DFT results

compound & symmetry & method & total (electronic + ionic) dielectric constant \\
\hline
K6Au2Se3S & R3 & r²SCAN & 6.4 \\